Ga4Ru2NiLa in R-3m, No. 166 by DFT (r2SCAN) -> modulus of the nickel nuclear quadrupole coupling e²Qq/h 2.90 MHz, highest ν_NQR(Ni) 1.45 MHz
PdLa8As3Te4 in R-3m, No. 166 by r2SCAN+rVV10 (remark: metallic, and in good metals electrons carry most of the heat) -> ratio of bulk modulus to shear modulus 1.90, longitudinal elastic wave velocity (vl) 4.05 km/s, shear wave velocity 2.25 km/s, vm 2.51 km/s, ΘD 237 K, amorphous limit of the lattice thermal conductivity 0.48 W/(m K)